Q: What does r²SCAN+U+rVV10 give for Cu2Si3O7 (Cmc2_1)?
A: The total magnetic moment per atom is 0.00 Bohr magnetons per atom.

Task: estimate the HSE06 result for chalcopyrite ZnSiSb2.
Answer: total magnetic moment per atom 0.00 Bohr magnetons per atom

Task: estimate the r²SCAN result for orthorhombic CaNbO3.
Answer: total magnetic moment per atom 0.00 Bohr magnetons per atom

Task: estimate the r²SCAN result for Lu12Zr10O34(BO4)(PO4) (Cm).
Answer: total magnetic moment per atom 0.00 Bohr magnetons per atom